crystal	system	method	remark	result
low-density amorphous InGaZnO<sub>4</sub> (5.24 g/cm³)	O atom (bonded to 1 In, 1 Ga and 1 Zn; 3.94 Å from the defect) at interstitial H (charge +1; as a hydroxyl; nearest metals Zn at 2.5 Å, Zn at 2.6 Å, Ga at 3.3 Å, Zn at 3.4 Å and In at 3.4 Å)	DFT (r2SCAN)	such values missed their lab check; a learned potential made the glass; includes a lasting rearrangement of the glass	¹⁷O QCC (C_Q) 4.78 MHz; asymmetry parameter η of the electric field gradient tensor 0.62
amorphous Ga-Zn oxide (Ga:Zn = 2:1)	O atom (bonded to 2 Ga and 1 Zn; 3.57 Å from the defect) at an O vacancy holding one H (charge -1; as H on metal; the missing O was bonded to 2 Ga and 1 Zn; nearest metals Ga at 1.4 Å, Zn at 1.8 Å, Ga at 2.2 Å, Ga at 3.1 Å and Ga at 3.2 Å)	LAK on r2SCAN geometries	such values missed their lab check; a learned potential made the glass; metals trap two of the electrons; the sign means little, as η is near 1	¹⁷O QCC (C_Q) -3.97 MHz
Ga<sub>2</sub>O<sub>3</sub> with an amorphous structure	O atom (bonded to 3 Ga at 1.83 to 2.00 Å) (the lower in coupling of 2 such), pristine, quenched model 7	r2SCAN with semicore states	such values missed their lab check; a learned potential made the glass; the sign means little, as η is near 1	¹⁷O QCC (C_Q) -4.14 MHz
amorphous In-Ga oxide (In:Ga = 1:1)	O atom (bonded to 1 In and 1 Ga; to 1 In and 2 Ga without the defect; 3.29 Å from the defect) at an O vacancy holding one H (charge +1; as H on metal; the missing O was bonded to 2 In and 1 Ga; nearest metals Ga at 1.7 Å, In at 2.2 Å, In at 2.3 Å, In at 3.6 Å and In at 3.7 Å)	DFT (r2SCAN)	such values missed their lab check; a learned potential made the glass	¹⁷O QCC (C_Q) 5.94 MHz; asymmetry parameter η of the electric field gradient tensor 0.69
amorphous indium gallium zinc oxide with an atomic ratio of In:Ga:Zn = 3:1:2	O atom (bonded to 1 In, 1 Ga and 1 Zn; 2.78 Å from the defect) at an O vacancy holding two H (charge 0; as two H on metals; the missing O was bonded to 4 In; nearest metals In at 2.1 Å, In at 2.2 Å, In at 2.5 Å, In at 2.5 Å and Ga at 3.6 Å)	LAK on r2SCAN geometries	such values missed their lab check; a learned potential made the glass	¹⁷O QCC (C_Q) 4.45 MHz
amorphous indium gallium zinc oxide with an atomic ratio of In:Ga:Zn = 2:3:1	O atom (bonded to 3 In and 1 Ga at 1.90 to 2.38 Å), pristine, quenched model 5	LAK on r2SCAN geometries	such values missed their lab check; a learned potential made the glass	¹⁷O QCC (C_Q) -2.55 MHz
amorphous In-Ga-Zn oxide (In:Ga:Zn = 2:1:3)	O atom (bonded to 1 In and 2 Zn; 2.77 Å from the defect) at an O vacancy (charge 0; the missing O was bonded to 3 In and 1 Zn; nearest metals In at 1.7 Å, Zn at 1.9 Å, In at 2.5 Å, In at 2.6 Å and In at 3.2 Å)	LAK on r2SCAN geometries	such values missed their lab check; a learned potential made the glass; includes a lasting rearrangement of the glass	¹⁷O QCC (C_Q) 4.34 MHz
amorphous In-Ga oxide (In:Ga = 3:1)	O atom (bonded to 3 In; 3.91 Å from the defect) at interstitial H (charge -1; as H on metal; nearest metals In at 1.9 Å, In at 2.0 Å, Ga at 2.7 Å, In at 3.2 Å and In at 3.2 Å)	HSE06 on r2SCAN geometries	such values missed their lab check; a learned potential made the glass; usually not the lowest form at this charge; includes a lasting rearrangement of the glass	¹⁷O QCC (C_Q) 4.15 MHz
amorphous In-Zn oxide (In:Zn = 2:1)	O atom (bonded to 4 In at 2.13 to 2.42 Å), defect-free, quenched sample 8	r2SCAN with semicore states	such values missed their lab check; a learned potential made the glass	¹⁷O QCC (C_Q) 1.87 MHz
amorphous indium gallium zinc oxide with an atomic ratio of In:Ga:Zn = 1:3:2	O atom (bonded to 2 Ga and 1 Zn; 3.87 Å from the defect) at an O vacancy with one H 2.6 Å away (charge -1; as H on metal; the missing O was bonded to 1 Ga and 3 Zn; the metals nearest to the vacant site are Ga at 1.5 Å, Zn at 1.7 Å, Zn at 1.8 Å, Zn at 3.0 Å and Ga at 3.3 Å)	HSE06 on r2SCAN geometries	such values missed their lab check; a learned potential made the glass; metals trap two of the electrons, and in HSE06 such forms are almost never as stable as charge +1	¹⁷O QCC (C_Q) 3.91 MHz
amorphous indium gallium zinc oxide with an atomic ratio of In:Ga:Zn = 2:1:2	O atom (bonded to 1 In and 3 Zn; 3.81 Å from the defect) at interstitial H (charge +1; as a hydroxyl; nearest metals In at 2.6 Å, Zn at 2.7 Å, In at 2.7 Å, Ga at 2.7 Å and In at 3.0 Å)	HSE06 on r2SCAN geometries	such values missed their lab check; a learned potential made the glass	¹⁷O QCC (C_Q) -1.87 MHz
amorphous indium gallium zinc oxide with an atomic ratio of In:Ga:Zn = 1:1:4	O atom (bonded to 1 In, 1 Ga and 1 Zn; 3.13 Å from the defect) at an O vacancy (charge 0; the missing O was bonded to 1 In, 1 Ga and 2 Zn; nearest metals Ga at 1.6 Å, Zn at 1.7 Å, In at 2.1 Å, Zn at 2.6 Å and Ga at 3.3 Å)	LAK on r2SCAN geometries	such values missed their lab check; a learned potential made the glass	¹⁷O QCC (C_Q) 3.51 MHz
a-Ga-Zn-O (cation ratio Ga:Zn = 5:1)	O atom (bonded to 3 Ga; 3.42 Å from the defect) at an O vacancy holding one H (charge -1; as H on metal; the missing O was bonded to 3 Ga and 1 Zn; nearest metals Ga at 1.6 Å, Ga at 1.7 Å, Ga at 2.3 Å, Zn at 2.6 Å and Ga at 3.4 Å)	DFT (r2SCAN)	such values missed their lab check; a learned potential made the glass; metals trap two of the electrons	¹⁷O QCC (C_Q) 5.05 MHz; asymmetry parameter η of the electric field gradient tensor 0.87
amorphous Ga-Zn oxide (Ga:Zn = 1:5)	O atom (bonded to 4 Zn; 2.58 Å from the defect) at an O vacancy (charge +2; the missing O was bonded to 1 Ga and 3 Zn; nearest metals Zn at 2.2 Å, Zn at 2.4 Å, Zn at 2.8 Å, Ga at 2.9 Å and Ga at 3.1 Å)	LAK on r2SCAN geometries	such values missed their lab check; a learned potential made the glass; includes a lasting rearrangement of the glass	¹⁷O QCC (C_Q) -2.54 MHz
amorphous indium gallium zinc oxide with an atomic ratio of In:Ga:Zn = 5:1:3	O atom (bonded to 2 In and 1 Zn; 3.76 Å from the defect) at interstitial H (charge -1; as a hydroxyl; nearest metals In at 2.3 Å, Zn at 2.5 Å, In at 2.5 Å, In at 2.7 Å and Zn at 3.0 Å)	LAK on r2SCAN geometries	such values missed their lab check; a learned potential made the glass; metals trap two of the electrons, and in HSE06 such forms are almost never as stable as charge +1; includes a lasting rearrangement of the glass	¹⁷O QCC (C_Q) 3.83 MHz
a-In-Zn-O (cation ratio In:Zn = 5:1)	O atom (bonded to 3 In and 1 Zn; 2.53 Å from the defect) at interstitial H (charge -1; as H on metal; nearest metals In at 1.9 Å, In at 2.0 Å, Zn at 2.7 Å, In at 2.9 Å and In at 3.5 Å)	LAK on r2SCAN geometries	such values missed their lab check; a learned potential made the glass; usually not the lowest form at this charge; includes a lasting rearrangement of the glass	¹⁷O QCC (C_Q) -1.96 MHz
amorphous In-Ga-Zn oxide (In:Ga:Zn = 3:2:1)	O atom (bonded to 3 In and 1 Zn; 2.61 Å from the defect) at an O vacancy holding one H (charge -1; as H on metal; the missing O was bonded to 2 In and 1 Ga; nearest metals In at 1.9 Å, In at 2.1 Å, Ga at 2.4 Å, Ga at 3.3 Å and Ga at 3.4 Å)	LAK on r2SCAN geometries	such values missed their lab check; a learned potential made the glass; it may ionize in a larger cell; metals trap two of the electrons, and in HSE06 such forms are almost never as stable as charge +1	¹⁷O QCC (C_Q) 1.71 MHz
amorphous indium gallium zinc oxide with an atomic ratio of In:Ga:Zn = 3:1:1	O atom (bonded to 4 In; 2.59 Å from the defect) at an O vacancy holding two H (charge 0; as two H on metals; the missing O was bonded to 3 In and 1 Zn; nearest metals In at 2.1 Å, In at 2.1 Å, Zn at 2.3 Å, In at 2.5 Å and Zn at 2.9 Å)	DFT (r2SCAN)	such values missed their lab check; a learned potential made the glass	¹⁷O QCC (C_Q) 2.12 MHz; asymmetry parameter η of the electric field gradient tensor 0.57
amorphous Ga-Zn oxide (Ga:Zn = 1:1)	O atom (bonded to 1 Ga and 3 Zn; 2.77 Å from the defect) at interstitial H (charge +1; as a hydroxyl; nearest metals Zn at 2.3 Å, Ga at 2.3 Å, Zn at 2.4 Å, Ga at 2.6 Å and Ga at 2.6 Å)	HSE06 on r2SCAN geometries	such values missed their lab check; a learned potential made the glass	¹⁷O QCC (C_Q) -3.42 MHz
a-In-Zn-O (cation ratio In:Zn = 1:1)	O atom (bonded to 1 In and 2 Zn at 1.89 to 2.11 Å), pristine, quenched model 7	r2SCAN with semicore states	such values missed their lab check; a learned potential made the glass	¹⁷O QCC (C_Q) -4.41 MHz
amorphous indium gallium zinc oxide with an atomic ratio of In:Ga:Zn = 1:4:1	O atom (bonded to 2 Ga and 1 Zn at 1.86 to 1.92 Å), pristine, quenched model 6	r2SCAN with semicore states	such values missed their lab check; a learned potential made the glass	¹⁷O QCC (C_Q) 4.46 MHz
amorphous In-Zn oxide (In:Zn = 1:5)	O atom (bonded to 4 Zn at 1.93 to 2.28 Å), defect-free, quenched sample 4	LAK on r2SCAN geometries	such values missed their lab check; a learned potential made the glass	¹⁷O QCC (C_Q) 0.86 MHz
amorphous indium gallium zinc oxide with an atomic ratio of In:Ga:Zn = 10:1:1	O atom (bonded to 2 In and 1 Ga; 2.90 Å from the defect) at an O vacancy (charge 0; the missing O was bonded to 2 In and 1 Ga; nearest metals Ga at 1.5 Å, In at 1.6 Å, In at 2.3 Å, In at 3.2 Å and In at 3.5 Å)	HSE06 on r2SCAN geometries	such values missed their lab check; a learned potential made the glass	¹⁷O QCC (C_Q) 5.34 MHz
a-In-Ga-O (cation ratio In:Ga = 2:1)	O atom (bonded to 3 In at 2.04 to 2.31 Å), pristine, quenched model 3	LAK on r2SCAN geometries	such values missed their lab check; a learned potential made the glass	¹⁷O QCC (C_Q) 5.12 MHz